{"compound": "amorphous In2O3", "system": "O atom (bonded to 4 In; 3.57 Å from the defect) at an O vacancy (charge +2; the missing O was bonded to 4 In; nearest metals In at 2.1 Å, In at 2.2 Å, In at 2.9 Å, In at 3.0 Å and In at 3.9 Å)", "method": "r2SCAN meta-GGA", "remark": "not checked against measurements; a learned potential made the glass; without the cell's charged background, about 0.2 eV higher per unit of positive charge; with the core hole its sign may differ", "O 1s BE shift (initial state only) vs. mean O BE of the defect-free film [eV]": 0.60, "O 1s binding energy shift without final-state effects, relative to the same atom in the absence of the defect [eV]": -0.19}
{"compound": "cubic Y2O3", "space_group": "Ia-3, #206", "system": "O_i–O_i center, charge -2, atom: Y with 7 O at 2.16 to 2.48 Å, 2.2 Å from the defect", "method": "r2SCAN ΔSCF", "remark": "such values missed their lab check, which had only other elements", "yttrium 3d core-electron binding energy minus its value at the same site in the defect-free lattice [eV]": -0.92, "Y 3d core-level shift with respect to the site-averaged pristine bulk value [eV]": -0.95, "Y 3d initial-state CLS vs. the equivalent site in defect-free bulk [eV]": -0.91, "final-state contribution to the Y 3d core-level shift relative to the same site in the perfect crystal [eV]": -0.01}
{"compound": "inverse perovskite Ba3PbO", "space_group": "Pm-3m, #221", "system": "r²SCAN geometry", "method": "r2SCAN meta-GGA", "remark": "without dispersion, so weakly bound layers or chains may lie too far apart; its Fermi surface is small, so slight doping could change this greatly; it has a gap, or nearly one, in some functional, so may be no metal", "resistivity–mean free path product, constant-λ approximation [×10⁻¹⁶ Ω m²]": 939}
{"compound": "cubic BN", "system": "Ta_B, charge-neutral, N↑ − N↓ = 2", "method": "r2SCAN + T-matrix and Boltzmann transport", "remark": "this method missed its lab check; leaves out scattering by the defect's spin or reorientation", "lattice thermal conductivity at 300 K for a defect concentration of 1 × 10¹⁷ cm⁻³ [W/(m·K)]": 802, "kL (300 K, defect conc. 1e18 cm⁻³) [W/(m·K)]": 758, "κL at 300 K with 1 × 10¹⁹ defects/cm³ [W/(m·K)]": 605, "κL at 300 K with 1 × 10²⁰ defects/cm³ [W/(m·K)]": 264, "κL at 300 K with 1 × 10²¹ defects/cm³ [W/(m·K)]": 52.2}